Computed values

ωB97X-D3(BJ) gives gaseous YCl3(NMe3)⁻ (doublet, anion of: trichloro(trimethylamine)yttrium) a centre-to-ligand Y–Cl distance of 2.532 Å, a r(Y-N) of 2.675 Å, a Cl–Y–Cl angle of 118 degrees and a Cl–Y–N interatomic angle of 82 degrees.
r2SCAN meta-GGA predicts that an H atom (neighbours Zn at 1.67 Å (which has 3 O), In at 1.87 Å (5 O); nearest O at 2.31 and 2.60 Å) at an O vacancy with one H 4.0 Å away (charge -1; as H on metal; the missing O was bonded to 2 In and 2 Zn; the metals nearest to the vacant site are In at 1.3 Å, In at 1.7 Å, In at 2.8 Å, Zn at 3.8 Å and Ga at 3.8 Å) in amorphous InGaZnO_x (In/Ga/Zn molar ratio 3/1/2) (remark: such values missed their lab check, which had only other elements; a learned potential made the glass; metals trap two of the electrons, and in HSE06 such forms are almost never as stable as charge +1) has a ²H quadrupole coupling constant C_Q of 0.076 MHz and a quadrupolar asymmetry parameter ηQ of 0.15.
optB88-vdW//rev-vdW-DF2 gives the reaction MoOCl4* → MoOCl3* + Cl* on Si-terminated Mo3Si(110) precovered with 7.4 Cl per nm² (1.35 nm² cell) (remark: the same calculation in rev-vdW-DF2 missed its lab check on clean surfaces' barriers; the layer rearranges into a higher form than its reference, and a lower one may exist; only an estimate, as no saddle converged; it binds differently on the clean surface) a change in transition-state energy from the clean surface, with both energies relative to the gas of 3.65 eV.
r2SCAN+rVV10 predicts that an N atom (bonded to 2 C and Si, and to In of the surface; one of 2 alike) of intact adsorbed SiMe2(NMe2)2 on bare (111) slab of bixbyite-phase In2O3 (areal coverage of 0.56 per square nanometer) has a minimum N–C bond length of 1.47 Å, a longest N–C bond of 1.49 Å, a N-Si bond distance of 1.81 Å, a N–In bond length to the surface of 2.45 Å and a height z (z = 0 at the top heavy atom of the adsorbate-free surface) of 1.3 Å.
r2SCAN meta-GGA predicts that W_Si in WSi2 (tungsten disilicide) in I4/mmm, no. 139 has a ΔV_rel, 300-site supercell of 7.4 Å^3 and a Bader charge of the W antisite atom of 0.39 e.
r2SCAN ΔSCF on r2SCAN+rVV10 geometries gives an O atom (in C6H17HfN2O; bonded to H and Hf, and to La of the surface; accepting an H bond from O) of the adsorbed product of the step O-Hf(NEtMe)3* + H2O → O-Hf(NEtMe)2(OH)* + HNEtMe (earlier: Hf(NEtMe)4 binds at O-H and loses NEtMe as HNEtMe) on hydroxyl-terminated hexagonal La2O3(0001) with a surface OH density of 10.0 nm⁻² (areal coverage of 0.83 per square nanometer) (remark: its lab check passed, but had no case like this; one of several forms of this termination; the surface is metastable, as it has a lower form; the substrate's O line converged slowly; the product may have lower forms; a little less sure, as it converged slowly) an O 1s relative binding energy (substrate line set to zero) of 2.81 eV and a relaxation contribution to the O 1s chemical shift with respect to the substrate peak of 1.51 eV.
DFT-LDA predicts that a bilayer of GaSe-type GaInS2 (S-In-Ga-S from the bottom) on ZrS2 sliding from AbC AbbA to AbC BccB stacking (bottom-up stacking notation, uppercase anions, strained into a commensurate 1×1 cell) (remark: not checked against measurements) has a peak interlayer shear stress (out of AbC AbbA stacking) of 434 MPa.
PBEsol + non-self-consistent spin-orbit coupling on rescaled r2SCAN geometries gives a free-standing 1.13 nm thick (11-20) film of MoP in P-6m2 (7 atomic layers, with 5.6 O atoms/nm² adsorbed in an ordered layer on the top face) (remark: functionals differ widely on its moments; run without spin, though it may be magnetic) a density of states at the Fermi energy per conductor atom of 0.537 states/(eV atom).
r2SCAN meta-GGA gives an O atom (neighbours Ga at 1.87 Å (which has 5 O), Zn at 1.97 Å (4 O), In at 2.18 Å (6 O), In at 2.49 Å (6 O)) in amorphous InGaZnO_x (In/Ga/Zn molar ratio 2/1/3) (quenched sample no. 6, free of defects) (remark: not checked against measurements; a learned potential made the glass) an O 1s XPS binding energy shift (initial-state approximation) referenced to the mean of all O sites in the defect-free film of -0.50 eV.
ωB97X-D3(BJ) gives the gas-phase ligand exchange V(N(CH3)2)4 + Si2H6 → VH(N(CH3)2)3 + CH3N(CH3)SiH2SiH3 a reaction entropy ΔSr (298 K, 1 bar) of 43.5 J/(mol K) and a ΔZPE of reaction of 0.3 kJ/mol.
optB88-vdW//rev-vdW-DF2 gives cyclo[CCH(O)CH2CH2CCHCH2CH2]* + O* → cyclo[CCH(O)CH2CH2CCHCHCH2]* + OH* on Rh(100) (remark: the same calculation in rev-vdW-DF2 missed its lab check; a lower path, on which other bonds change too, may exist) a ΔE‡ from the separately adsorbed reactants of 1.40 eV.
DFT (PBEsol) gives the band of the bend of OH bonded to two Hf (the 2nd highest in wavenumber of 6 such; one mode per cell) at the reacting site after the step O-H* + TaCl5 → O-TaCl4* + HCl on hydroxylated monoclinic HfO2(-111), with 2.3 terminal OH and 2.3 bridging OH per nm² (1.3 nm² cell) (remark: not checked against measurements; the product may have lower forms) a per-cell infrared absorption intensity for light polarized normal to the surface of 1.6 km/mol.
PW6B95-D3(BJ)//ωB97X-D3(BJ) gives the gas-phase ligand exchange Ni(acac)2 + Al(CH3)2Cl → Ni(acac)Cl + Al(acac)(CH3)2 (acac: acetylacetonate) (remark: not checked against measurements; a ground state's spin is unsure) a ΔH_rxn at 298 K of -67.7 kJ/mol.
r2SCAN meta-GGA predicts that the O_i–Vac_Sc center in Al2Sc in Fd-3m, no. 227 has a ΔV_rel, 192-site supercell of 7.7 Å^3, a d_min(defect–Al) of 1.84 Å and a d(O–vac) of 3.07 Å.
RPBE//r2SCAN+rVV10 gives the reaction OH(surface) + 1/2 Cl2(g) → Cl(surface) + 1/2 O2(g) + 1/2 H2(g) on tetragonal SrTiO3(001) in a reconstructed, hydroxylated SrO-terminated form with OH shared between two Sr and lattice OH, after Cl substitution of 6.6 OH nm⁻² (A = 1.21 nm² per surface cell) (remark: not checked against measurements; a rebuilt layer, which a real surface needn't reach) a coverage-averaged reaction energy, 0 → this coverage of 0.68 eV.
ωB97X-D3(BJ) predicts that the reactant complex of the gas-phase ligand exchange MoH2Cl2 + AlH3 → MoH3Cl + AlH2Cl (triplet) has a total spin population on the atoms of the first reactant of 1.91.
LAK on r2SCAN geometries gives an O atom (bonded to 4 Zn; 3.97 Å from the defect) at interstitial H (charge -1; as a hydroxyl; nearest metals Zn at 2.5 Å, Zn at 2.5 Å, Zn at 2.6 Å, Zn at 2.6 Å and Zn at 2.9 Å) in amorphous Ga-Zn oxide (Ga:Zn = 1:5) (remark: such values missed their lab check; a learned potential made the glass; it may ionize in a larger cell; metals trap two of the electrons, and in HSE06 such forms are almost never as stable as charge +1; includes a lasting rearrangement of the glass) a nuclear quadrupole coupling constant C_Q of ¹⁷O of 4.27 MHz.
ωB97M-V/SMD//B3LYP-D4 predicts that the first transition state in the aqueous cleavage of the Ge-O bond of Ge(OGeH3)(OH)2-OGeH3 (a cluster model of GeO2) by H2O2 (keeping its O-O bond) (3 further explicit waters, etchant at 1 mol/L, associative path; at this point: Ge-O forms and H transfer) has a bond order (Wiberg) of the Ge–O linkage to the departing fragment of 0.71, an intrinsic atomic orbital partial charge on the central germanium atom of 1.70 e, a leaving-oxygen IAO charge of -0.92 e and a Wiberg bond order (WBO) of the forming germanium–oxygen bond of 0.39.
r2SCAN meta-GGA gives an O atom (bonded to 2 Ga and 1 Zn; 1.99 Å from the defect) at interstitial H (charge -1; as a hydroxyl; nearest metals Zn at 2.3 Å, Zn at 2.4 Å, Ga at 2.5 Å, Ga at 2.6 Å and Zn at 2.7 Å) in amorphous In-Ga-Zn oxide (In:Ga:Zn = 2:3:1) (remark: such values missed their lab check; a learned potential made the glass; metals trap two of the electrons, and in HSE06 such forms are almost never as stable as charge +1) a nuclear quadrupole coupling constant C_Q of ¹⁷O of 5.66 MHz and a quadrupolar asymmetry parameter ηQ of 0.28.
r2SCAN meta-GGA gives an O atom (bonded to 1 In and 2 Ga; 2.58 Å from the defect) at interstitial H (charge -1; as H on metal; nearest metals In at 1.8 Å, In at 2.1 Å, Ga at 2.7 Å, In at 3.2 Å and Ga at 3.4 Å) in amorphous In-Ga oxide (In:Ga = 1:1) (remark: not checked against measurements; a learned potential made the glass; usually not the lowest form at this charge; includes a lasting rearrangement of the glass; without the cell's charged background, about 0.2 eV higher per unit of positive charge; with the core hole its sign may differ) an O 1s XPS binding energy shift (initial-state approximation) referenced to the mean of all O sites in the defect-free film of -0.62 eV and an initial-state ΔBE(O 1s) vs. the same atom without the defect of -0.16 eV.
r2SCAN meta-GGA gives an O atom (bonded to 4 In; 2.71 Å from the defect) at interstitial H (charge -1; as a hydroxyl; nearest metals In at 2.1 Å, In at 2.4 Å, In at 2.4 Å, In at 2.7 Å and In at 2.8 Å) in amorphous In-Ga-O with In:Ga = 2:1 (remark: not checked against measurements; a learned potential made the glass; the structure isn't a minimum in HSE06; it may ionize in a larger cell; metals trap two of the electrons, and in HSE06 such forms are almost never as stable as charge +1; without the cell's charged background, about 0.2 eV higher per unit of positive charge; with the core hole its sign may differ) an O 1s XPS binding energy shift (initial-state approximation) referenced to the mean of all O sites in the defect-free film of -0.37 eV and an initial-state ΔBE(O 1s) vs. the same atom without the defect of -0.13 eV.
PBEsol on rescaled r2SCAN geometries gives a free-standing 0.21 nm thick (01-12) film of Pt2Al3 in P-3m1, no. 164 (3-atomic-layer film with current flowing along [01-1-1] at 300 K) (remark: not checked against measurements) a ballistic Landauer conductance per width of 0.774 G₀/nm, a Sharvin conductance per unit area of 0.284 ×10¹⁵ S/m², a Sharvin conductance per unit area relative to the bulk value of 0.637 and a conductivity relative to bulk at the same constant relaxation time of 0.324.
harmonic transition-state theory on r2SCAN+rVV10//rev-vdW-DF2 predicts that the reaction Ni(iPr-amd)2* → Ni(CH3CH(CH2)NC(CH3)NCH(CH3)CH3)(iPr-amd)* + H* on Al/Ni-terminated NiAl(110) precovered with 0.6 iPr-amd per nm² (1.64 nm² cell, iPr-amd: N,N'-diisopropylacetamidinate) (remark: the same calculation in rev-vdW-DF2 missed its lab check on clean surfaces' barriers; any barrier to entering the layer is left out; may be too fast, as any rise to the separated fragments isn't counted) has a log10 γ (reaction probability per gas-phase collision with the surface, no blocking by the layer, 300 °C) of 0.0.
rev-vdW-DF2 predicts that the band of the N-H stretch of hydrogen-bonded NH bonded to two Si (one mode per cell) at the reacting site before the step N-H* + Hf(NMe2)4 → N-Hf(NMe2)3* + HNMe2 on amorphous Si3N4 with surface NH2 (4.3 nm⁻²) and NH (4.3 nm⁻²) (A_cell = 1.2 nm²) (remark: not checked against measurements; one small patch, and a learned potential made the glass) has a per-cell infrared absorption intensity for light polarized normal to the surface of 29 km/mol.